- orthorhombic Ga2In5P5As2 (space group Imm2, no. 44), Si dopant on an As site (next to 4 In), substitution level 1/4: r²SCAN-L computed widest band gap in the vicinity of the Fermi level 0.485 eV, computed occupied-unoccupied gap 0.000 eV
- cubic BiRbFr2F6 (space group Fm-3m, no. 225), neutral Rb-on-Fr antisite defect, cell size N_atoms = 40: DD-RSH-CAM computed widest band gap in the vicinity of the Fermi level 8.599 eV, computed occupied-unoccupied gap 8.599 eV
- A-type Y2O3: GW (G0W0@HSE06) computed widest band gap in the vicinity of the Fermi level 6.324 eV, computed occupied-unoccupied gap 6.324 eV [experiment: Y2O3 (cubic, Ia-3): band gap 5.6 eV]
- Cu2CdSnS2Se2 (space group C2), As substituting for Se, 1 in 8: HSE06 computed widest band gap in the vicinity of the Fermi level 0.629 eV, computed occupied-unoccupied gap 0.000 eV
- wurtzite BeO (space group P63mc, no. 186): HSE06 computed widest band gap in the vicinity of the Fermi level 9.585 eV, computed occupied-unoccupied gap 9.585 eV [experiment: band gap 10.6 eV]
- monoclinic InNaK2As2 (space group C2/c, no. 15): LDA computed widest band gap in the vicinity of the Fermi level 0.509 eV, computed occupied-unoccupied gap 0.509 eV
- stannite-type ZnCu2SiS4: mTASK computed widest band gap in the vicinity of the Fermi level 2.569 eV, computed occupied-unoccupied gap 2.569 eV [experiment: ZnCu2SiS4 (α, orthorhombic): band gap 3.25 eV]
- orthorhombic Sr2BN2F (space group Pnma, no. 62), S dopant on a N site (6-fold site), substitution level 1/16: r²SCANh computed widest band gap in the vicinity of the Fermi level 1.824 eV, computed occupied-unoccupied gap 1.824 eV, total magnetization of the cell 1 μB, largest single-site spin moment (m_max) 0.195 μB
- orthorhombic SnCd2MgO4 (space group Amm2, no. 38): GW (G0W0@r²SCAN) (remark: doubtful: a label or description may not fit the structure that was computed) computed widest band gap in the vicinity of the Fermi level 1.345 eV
- triclinic CdS (space group P1, no. 1): HSE06 computed widest band gap in the vicinity of the Fermi level 2.237 eV, computed occupied-unoccupied gap 2.237 eV [experiment: CdS (phase not stated): band gap 2.42 eV (direct, bulk)]
- wolframite InTaO4 (space group P2/c), Tl substituting for In, 12.5% Tl: HSE06 computed widest band gap in the vicinity of the Fermi level 4.759 eV, computed occupied-unoccupied gap 4.759 eV
- orthorhombic AlIn7P4As4 (space group Cmm2, no. 35), neutral P-on-As antisite defect (next to 4 In), cell size N_atoms = 32: HSE06 computed widest band gap in the vicinity of the Fermi level 1.139 eV, computed occupied-unoccupied gap 1.139 eV
- rhombohedral Au3Rb2CsAs2 (space group R-3m, no. 166), neutral As vacancy, cell size N_atoms = 32: DD-RSH-CAM (remark: doubtful) computed widest band gap in the vicinity of the Fermi level 1.318 eV, total magnetization of the cell 1 μB
- triclinic Mo2SeTe3 (space group P1, no. 1), I dopant on a Se site (site 1 of 2), substitution level 1/4: rVV10 computed widest band gap in the vicinity of the Fermi level 0.305 eV, computed occupied-unoccupied gap 0.000 eV
- monoclinic Zn2HgCd3Te6 (space group Pm, no. 6), Cl dopant on a Te site (next to 1 Cd and 3 Zn), substitution level 1/12: HSE06 computed widest band gap in the vicinity of the Fermi level 1.028 eV, computed occupied-unoccupied gap 0.000 eV
- monoclinic HgMgTe2 (space group C2/c, no. 15), Se dopant on a Te site, substitution level 1/16: r2SCAN computed widest band gap in the vicinity of the Fermi level 1.805 eV, computed occupied-unoccupied gap 1.805 eV